DFT results

crystal	space group	method	result
Ca5Bi6O8Cl12	Immm, no. 71	Boltzmann equation in r²SCAN	Wigner coherence term as a fraction of the total lattice thermal conductivity at 300 K (r2SCAN, Boltzmann transport) 27.49 %; max/min LTC anisotropy at 300 K (DFT-r2SCAN + BTE) 3.71; lowest directional κL at 300 K (r2SCAN, phonon BTE) 0.52 W/m·K; average relative linewidth ⟨Γ/ω⟩ at 300 K from the r2SCAN phonon Boltzmann equation 5.38 %; average κL at 300 K (BTE, r2SCAN) 1.25 W/m·K
SrCd4O5	I4/m, no. 87	Boltzmann equation in r²SCAN	Wigner coherence term as a fraction of the total lattice thermal conductivity at 300 K (r2SCAN, Boltzmann transport) 10.12 %; max/min LTC anisotropy at 300 K (DFT-r2SCAN + BTE) 1.19; lowest directional κL at 300 K (r2SCAN, phonon BTE) 4.14 W/m·K; mode-averaged phonon linewidth normalized by frequency at 300 K with the r2SCAN meta-GGA 6.2 %; average κL at 300 K (BTE, r2SCAN) 4.68 W/m·K